DFT results

LiAgIn2Te4 (space group Pc) | HSE06 | theoretical band gap: 1.68 eV
LiCoSbO4 (space group C2/m) | r²SCAN | largest atomic moment: 2.47 μB | magnetisation: 0.00 T | lead of parallel spins over the best other order: -6 meV per magnetic atom
SbB3O6 (space group C2) | GGA-PBE | formation energy: -2.13 eV/atom
CuF2 (space group Pna21) | HSE06 | theoretical band gap: 4.48 eV
Pr2InSb4 (space group P-4m2) | r2SCAN+rVV10 | density: 6.97 g/cm³ | energy above competing phases: 36 meV/atom | states at Fermi level: 0.27 per eV per atom
Lu3O4I (space group Cmcm) | r²SCAN | volume: 16.7 Å³/atom
Cs3PdSb (space group Cmcm) | r2SCAN+rVV10 | volume: 44.5 Å³/atom
Zr2TiZn (space group Fm-3m) | GGA-PBE | volume: 19.5 Å³/atom
TmPd4In3 (space group R-3m) | GGA-PBE | volume: 18.6 Å³/atom
TiMnPt (space group P4/nmm) | r²SCAN | volume: 15.3 Å³/atom
ordered AuI0.5Br0.5 (space group Cmme) | r2SCAN+rVV10 | density: 8.43 g/cm³ | energy above competing phases: 7 meV/atom | cohesive energy: 2.71 eV/atom
VSiC2 (space group R-3m) | r²SCAN | density: 4.94 g/cm³ | energy above competing phases: 581 meV/atom | cohesive energy: 6.01 eV/atom | states at Fermi level: 0.31 per eV per atom